First-principles data

1. monoclinic potassium aluminum selenide KAlSe2 in #5: vdW-DF3-opt2 ΔEf -1.10 eV per atom